Calculated properties

## cubic CoSi2 in Fm-3m, iron-on-silicon substitution, Δμi ≤ 0 and vacancy E_f ≥ 0 as the only bounds on the rich limits, no limits from other compounds
optB86b-vdW on r²SCAN geometries results
remark: not checked against measurements
solution energy of Fe under Co-rich conditions, relative to bulk Fe: 0.20 eV
solution energy of Fe under Si-rich conditions, relative to bulk Fe: 0.87 eV

## Ni interstitial in a-Nb2O5, q = +3, EF = Eg/2 above the VBM, average of the lowest-energy sites of all cells
r2SCAN meta-GGA results
remark: not checked against measurements; a learned potential made the glass
solution energy referenced to bulk Ni: -1.00 eV
solution energy (atomic Ni reference): -5.59 eV

## WSi2 in I4/mmm, Nb on Si's site
r2SCAN meta-GGA results
remark: not checked against measurements; may not be converged with the cell's size
defect formation energy of dissolved Nb, chemical potentials fixed by bulk Nb and bulk Si: 2.75 eV

## extra titanium atom in amorphous SiOₓ where x = 1.5, q = +3, EF = Eg/2 above the VBM, average of the lowest-energy sites of all cells
r2SCAN meta-GGA results
remark: not checked against measurements; the glass is a bond-switching model; the glass settled further in some cells
solution energy referenced to bulk Ti: 5.55 eV
solution energy (atomic Ti reference): 0.91 eV

## Ag interstitial in a-Ga2O3, q = +2, EF = Eg/2 above the VBM, average of the lowest-energy sites of all cells
DD-PBE0 on r²SCAN geometries results
remark: not checked against measurements; a learned potential made the glass
solution energy (atomic Ag reference): -1.71 eV

## TiSi in Pnma, Zn on Ti's site, rich limits set by the pure elements or spontaneous vacancies, ignoring other compounds
optB86b-vdW on r²SCAN geometries results
remark: not checked against measurements
solution energy of Zn under Ti-rich conditions, relative to bulk Zn: 3.17 eV
solution energy of Zn under Si-rich conditions, relative to bulk Zn: 1.63 eV

## cubic CTi in Fm-3m, iron interstitial
optB86b-vdW on r²SCAN geometries results
remark: not checked against measurements
solution energy of Fe relative to bulk Fe: 5.82 eV

## Co interstitial in a-Sc2O3, charge state q = 0, lowest-energy site per supercell, averaged over supercells
DD-PBE0 on r²SCAN geometries results
remark: not checked against measurements; a learned potential made the glass
solution energy (atomic Co reference): -1.37 eV

## tetragonal N3Ta4 in I4/mmm, zirconium-on-tantalum substitution, B1-derived structure with ordered vacancies, energetically preferred inequivalent site
PBEsol on r²SCAN geometries results
remark: not checked against measurements
defect formation energy of dissolved Zr, chemical potentials fixed by bulk Zr and bulk Ta: -1.28 eV

## V2AlC in P63/mmc, Ge on V's site
PBEsol on r²SCAN geometries results
remark: not checked against measurements
defect formation energy of dissolved Ge, chemical potentials fixed by bulk Ge and bulk V: 3.82 eV

## Co interstitial in a-Al2SiO5, q = +2, EF = Eg/2 above the VBM, average of the lowest-energy sites of all cells
DD-PBE0 on r²SCAN geometries results
remark: not checked against measurements; a learned potential made the glass
solution energy (atomic Co reference): -3.74 eV

## trigonal CTa2 in P-3m1, fluorine interstitial, minimum-energy position, CN = 4 (F–Ta), via dissociation of HF into dissolved F and free H2
r²SCAN+rVV10 on rescaled r²SCAN geometries results
remark: not checked against measurements
dissolution energy neglecting zero-point vibrations: 1.76 eV
ZPE-corrected solution energy (ZPE from r2SCAN): 1.75 eV

## cubic Al2Au in Fm-3m, palladium-on-gold substitution, Δμi ≤ 0 and vacancy E_f ≥ 0 as the only bounds on the rich limits, no limits from other compounds
RPBE on r²SCAN geometries results
remark: not checked against measurements
solution energy of Pd under Au-rich conditions, relative to bulk Pd: -0.66 eV
solution energy of Pd under Al-rich conditions, relative to bulk Pd: -1.91 eV

## cubic NZr in Fm-3m, gallium-on-nitrogen substitution
r2SCAN meta-GGA results
remark: not checked against measurements
solution energy of Ga relative to bulk Ga and N2: 6.57 eV

## Re in P63/mmc, Rh on Re's site
PBEsol on r²SCAN geometries results
remark: not checked against measurements
solution energy of Rh relative to bulk Rh: -0.52 eV

## RhSi in Pnma, interstitial Ni
RPBE on r²SCAN geometries results
remark: not checked against measurements
solution energy of Ni relative to bulk Ni: 1.23 eV

## ZrSi2 in Cmcm, Re on Si's site, the lowest of the inequivalent sites, rich limits set by the pure elements or spontaneous vacancies, ignoring other compounds
optB86b-vdW on r²SCAN geometries results
remark: not checked against measurements
solution energy of Re under Zr-rich conditions, relative to bulk Re: 1.28 eV
solution energy of Re under Si-rich conditions, relative to bulk Re: 2.29 eV

## TaN in P-6m2, Fe on N's site, rich limits set by the pure elements or spontaneous vacancies, ignoring other compounds
r2SCAN meta-GGA results
remark: not checked against measurements; may not be converged with the cell's size
solution energy of Fe under Ta-rich conditions, relative to bulk Fe: 7.08 eV
solution energy of Fe under N-rich conditions, relative to bulk Fe: 9.74 eV

## amorphous phase of GeS2, one CO2 molecule, guest in the most stable position of one cell, its centre 3.14 Å from the nearest atom of the empty glass, nearest guest–host pair O–S at 3.13 Å
r²SCAN+rVV10 results
remark: not checked against measurements; a learned potential made the glass
dissolution energy (referenced to the free gas, negative if favorable): -0.45 eV
ZPE correction to E_sol: 0.02 eV

## NbC in Fm-3m, Au on Nb's site, rich limits set by the pure elements or spontaneous vacancies, ignoring other compounds
r2SCAN meta-GGA results
remark: not checked against measurements
solution energy of Au under Nb-rich conditions, relative to bulk Au: 5.50 eV
solution energy of Au under C-rich conditions, relative to bulk Au: 5.43 eV

## interstitial Zr atom in amorphous hydrogenated silicon carbonitride, a-SiCN:H, containing 39 at.% H, q = +1, EF = Eg/2 above the VBM, average of the lowest-energy sites of all cells
HSE06 on r²SCAN geometries results
remark: not checked against measurements; the glass is a bond-switching model
solution energy (atomic Zr reference): -4.88 eV

## Co interstitial in a-TeO2, q = +3, EF = Eg/2 above the VBM, average of the lowest-energy sites of all cells
r2SCAN meta-GGA results
remark: not checked against measurements; a learned potential made the glass
solution energy referenced to bulk Co: 0.61 eV
solution energy (atomic Co reference): -4.01 eV

## Ag interstitial in a-GeSe2, q = +1, EF = Eg/2 above the VBM, average of the lowest-energy sites of all cells
r2SCAN meta-GGA results
remark: not checked against measurements; a learned potential made the glass; the guest binds to a flaw of the glass in some cells; the glass settled further in some cells
solution energy referenced to bulk Ag: 0.21 eV
solution energy (atomic Ag reference): -2.66 eV

## amorphous phase of Y2O3, one Ar atom, guest in the most stable position of one cell, its centre 2.14 Å from the nearest atom of the empty glass, nearest guest–host pair Ar–Y at 2.73 Å
r²SCAN on r²SCAN+rVV10 geometries results
remark: not checked against measurements; a learned potential made the glass; bonds of the glass change
dissolution energy (referenced to the free gas, negative if favorable): 1.54 eV